DFT results

Formula & Space group & Method & Remark & Result \\
\hline
NbPd2Al3 & P4/mmm & DFT (r2SCAN) & - & lattice constant a 2.945 Å; lattice constant c 10.38 Å \\
MgCoF$_5$ & C2/c & DFT (r2SCAN) & not the ground state & lattice constant a 8.384 Å; cell length b 6.113 Å; lattice constant c 7.260 Å \\